{"compound": "near-interface O vacancy in HfO2/GaN(0001)", "system": "GaN(0001)/a-HfO2, Ga face, interface 1, 3.7 Å into a-HfO2, site coordinated by 3 Hf", "method": "TASK", "remark": "one site in one model; one charge is only metastable; the glass itself may hold the carrier; not converged with the cell's size; the same calculation in HSE06 missed its lab check", "+1/0 trap level above the GaN valence band edge [eV]": 3.72}
{"compound": "V_Ga + H near the Al2SiO5/GaN(0001) interface", "system": "3.5 Å into the GaN from its (0001) gallium-face interface with Al2SiO5 (interface 1)", "method": "HISS", "remark": "one site in one model; the defect moves or rebonds away from this site; includes a wider rearrangement of the stack; an unsure charge correction; the same calculation in HSE06 missed its lab check", "+4/+3 trap level above the GaN valence band edge [eV]": 0.92, "+3/+2 trap level above the GaN valence band edge [eV]": 2.05, "+3/-1 trap level above the GaN valence band edge [eV]": 1.97}
{"compound": "an O vacancy near the interface of Al2O3 on GaN(0001)", "system": "1.1 Å into the amorphous Al2O3 from interface 1, the Ga face, (0001), of GaN against Al2O3", "method": "HSE06", "remark": "one site in one model; a metastable level; includes a wider rearrangement of the stack; this method missed its lab check", "+1/0 trap level above the GaN valence band edge [eV]": 2.35}
{"compound": "V_N + 2F defect close to the interface of Si3N4 on the polar faces of GaN", "system": "1.4 Å into amorphous Si3N4 from interface 2 (N face, (000-1), of GaN)", "method": "HISS", "remark": "one site in one model; a metastable level in HSE06; the same calculation in HSE06 missed its lab check", "+1/0 trap level above the GaN valence band edge [eV]": 3.24, "0/-1 trap level above the GaN valence band edge [eV]": 1.69}
{"compound": "an N vacancy near the interface of pseudomorphic Al0.5Ga0.5N on GaN(0001)", "system": "4.1 Å into the Al0.5Ga0.5N from interface 2, the N face, (000-1), of GaN against Al0.5Ga0.5N, at a site bonded to 2 Al + 2 Ga", "method": "HSE06", "remark": "one site in one model; a metastable level; this method missed its lab check", "+3/+2 trap level above the GaN valence band edge [eV]": 0.42, "E_CBM(GaN) − ε(+3/+2) [eV]": 2.79, "+3/+2 trap level above the Al0.5Ga0.5N valence band edge [eV]": 0.85, "E_CBM(Al0.5Ga0.5N) − ε(+3/+2) [eV]": 3.30, "+2/+1 trap level above the GaN valence band edge [eV]": 0.33, "E_CBM(GaN) − ε(+2/+1) [eV]": 2.88}
{"compound": "V_Ga near the interface of SiO2 with the (1-100) face of GaN", "system": "4.3 Å into the GaN from interface 2, site bonded to 4 N", "method": "r2SCAN", "remark": "one site in one model; the defect moves or rebonds away from this site; not converged with the cell's size; the same calculation in HSE06 missed its lab check", "+3/0 trap level above the GaN valence band edge [eV]": 0.28}
{"compound": "V_Ga close to the coherent Al0.25Ga0.75N/GaN(0001) heterointerface, Al0.25Ga0.75N strained to GaN", "system": "interface 1: Ga-polar GaN(0001) against Al0.25Ga0.75N, site 1.0 Å into GaN with 4 N neighbours", "method": "TASK", "remark": "one site in one model; a metastable level in HSE06; the defect moves or rebonds away from this site; the same calculation in HSE06 missed its lab check", "+3/+2 trap level above the GaN valence band edge [eV]": 0.48}